Computed values

Task: estimate the RPBE ΔSCF on r2SCAN+rVV10 geometries result for a surface Ir atom (bonded to 9 Ir, and to O of the adsorbate; level with the adsorbate-free surface's top heavy atom; one of 2 alike) beside intact adsorbed hexafluoroacetylacetone (enol) on bare Ir(111) (coverage 0.98 per nm²) (remark: its lab check passed, but had no case like this).
Answer: BE(Ir 4f7/2) relative to the Fermi edge with single-line experimental calibration 60.44 eV and Ir 4f7/2 core-level shift with respect to the substrate line -0.37 eV